## Th2Te3 (Pnma, No. 62), (013)-oriented surface
r2SCAN+rVV10 results
work function φ: 3.31 eV

## ThSi2-type YSi2 (I41/amd)
DFT-PBEsol results
heat of formation: -0.63 eV/atom